Calculated properties

| formula | space group | system | measured | functional | remark | result |
|---|---|---|---|---|---|---|
| RbFeSe2 | C2/c | - | - | HSE06 hybrid DFT | - | calculated minimum direct band gap 2.34 eV |
| Ti₂N₂BrF | P2₁/m | - | - | r²SCAN+rVV10 | - | calculated minimum direct band gap 0.91 eV |
| PdClF | I41 | - | - | HSE06 hybrid DFT | - | calculated minimum direct band gap 1.87 eV |
| Cs₂AgTeCl | P-6m2 | - | - | HSE06 hybrid DFT | - | calculated minimum direct band gap 1.71 eV |
| KNbO₂ | P6₃/mmc | - | - | HSE06 hybrid DFT | - | calculated minimum direct band gap 2.30 eV; mass per unit volume 5.44 g/cc |
| Cu₂BeS₂ | I-42d | - | - | HSE06 hybrid DFT | - | calculated minimum direct band gap 2.50 eV |
| KInBr2 | Fm-3m | - | - | HSE06 hybrid DFT | - | calculated minimum direct band gap 4.03 eV |
| Li3AlO3 | P-31m | - | - | HSE06 hybrid DFT | - | calculated minimum direct band gap 6.34 eV |
| aluminium phosphate | P-3 | - | - | HSE06 hybrid DFT | - | calculated minimum direct band gap 7.58 eV |
| RbInO₂ | R-3m | - | - | HSE06 hybrid DFT | - | calculated minimum direct band gap 3.82 eV; mass per unit volume 6.23 g/cc; formation energy ΔEcp relative to the most competing phases -27 meV/atom |
| samarium orthoferrite | R3c | - | SmFeO3 (Pnma): optical gap 2.06 eV | r2SCAN meta-GGA | 4f levels left out | calculated minimum direct band gap 1.87 eV |
| Al2VO4(PO4) | C2 | - | - | r²SCAN+U | - | calculated minimum direct band gap 4.01 eV |
| Cs2SrOsO6 | Fm-3m | - | - | DFT (PBE) | - | calculated minimum direct band gap 1.19 eV |
| AuCdSi3As5 | P1 | - | - | HSE06 hybrid DFT | - | calculated minimum direct band gap 0.76 eV |
| Cs2SnSb2S6 | P-3 | - | - | HSE06 hybrid DFT | - | calculated minimum direct band gap 2.13 eV |
| LiBeBO₃ | P2₁ | - | - | HSE06 hybrid DFT | - | calculated minimum direct band gap 8.48 eV |
| Sr₅Pb₂S₂I₁₀ | P3m1 | - | - | HSE06 hybrid DFT | - | calculated minimum direct band gap 2.21 eV |
| K2Cd3Te4 | C222 | - | K2Cd3Te4 (orthorhombic): density 4.93 g/cm³ (193 K, calculated from X-ray cell) | HSEsol | - | calculated minimum direct band gap 1.89 eV; mass per unit volume 5.00 g/cc; formation energy ΔEcp relative to the most competing phases 41 meV/atom |
| NaGaSi₂O₆ | P2 | ISPIN = 1 | - | r2SCAN meta-GGA | - | calculated minimum direct band gap 5.21 eV |
| K₄PdP₂I₂ | Cmcm | - | - | HSE06 hybrid DFT | - | calculated minimum direct band gap 2.10 eV |
| La₂AuO₂F₃ | P-3m1 | - | - | HSE06 hybrid DFT | - | calculated minimum direct band gap 4.13 eV; mass per unit volume 7.25 g/cc |
| TlBiO2 | C2/c | - | - | HSE06 hybrid DFT | - | calculated minimum direct band gap 3.14 eV |
| KHgInO₃ | P-1 | - | - | HSE06 hybrid DFT | - | calculated minimum direct band gap 3.06 eV |
| sulvanite-type copper tantalum selenide | - | - | - | HSE06 hybrid DFT | - | calculated minimum direct band gap 3.03 eV |